{"formula": "KAsF4", "sg": "C2", "case": "-0.75% biaxial strain in the (001) plane", "xc": "r²SCAN+D3(BJ)-ATM", "remark": "without LO-TO splitting", "highest Γ-point phonon frequency [cm-1]": 619}
{"formula": "CaY2AlO", "sg": "P4/mmm", "xc": "AM05", "volume per atom [Å^3/atom]": 20.9}